| formula | functional | remark | result |
|---|---|---|---|
| Li on free-standing pristine 1L 1H-MoS₂ under +2% biaxial strain (tensile) | HSE06+rVV10 on r2SCAN+rVV10 geometries | the same calculation in r2SCAN+rVV10 missed its lab check | E_bind at the most favourable binding site, free-atom reference, positive when bound 2.29 eV |
| one Mo atom on free-standing monolayer 1H-MoSe2 with a vacancy of one Mo and three of its Se neighbours (cut from the upper face) | RPBE on r2SCAN+rVV10 geometries | the same calculation in r2SCAN+rVV10 missed its lab check | E_bind at the most favourable binding site, free-atom reference, positive when bound 6.07 eV; ΔE at the most stable site, relative to an adatom on the defect-free sheet -5.59 eV |
| one Mo atom on free-standing monolayer 1H-WS2 with O in place of one S of the upper face | RPBE on r2SCAN+rVV10 geometries | the same calculation in r2SCAN+rVV10 missed its lab check; a lower state that displaces an atom of the sheet isn't counted | E_bind at the most favourable binding site, free-atom reference, positive when bound 1.15 eV; ΔE at the most stable site, relative to an adatom on the defect-free sheet -0.83 eV |
| Ti adatom (single atom) on defect-free freestanding graphene | HSE06+rVV10 on r2SCAN+rVV10 geometries | the same calculation in r2SCAN+rVV10 missed its lab check | E_bind at the most favourable binding site, free-atom reference, positive when bound 1.34 eV; penetration transition-state energy vs. free atom 5.94 eV |